1. C (Fd-3m), Be on C's site, charge -2: HSE (remark: from a small supercell, whose images affect the defect strongly) Be–C distance to the 4 nearest C neighbors 1.63 Å, stretching force constant between beryllium and each of its 4 nearest carbon atoms 16.1 eV/Å²
2. 3C-SiC (F-43m), Be replacing Si, charge state -2: HSE Be–C distance to the 4 nearest C neighbors 1.89 Å, stretching force constant between beryllium and each of its 4 nearest carbon atoms 2.8 eV/Å²